- monoclinic HfO2 [P21/c], Tc on Hf's site, charge +2, spin 1/2, about C1 symmetry, nucleus: Hf with 7 O at 2.04 to 2.25 Å, 3.42 Å from the atom with the most spin: DD-PBE0 on HSE06 geometries (remark: hardly checked against measurements for such a metal; the isotropic part lacks core polarization) ¹⁷⁷Hf isotropic hyperfine parameter a_iso 19.9 MHz, axial part (A∥ − A_iso)/2 of the ¹⁷⁷Hf hyperfine tensor 1.68 MHz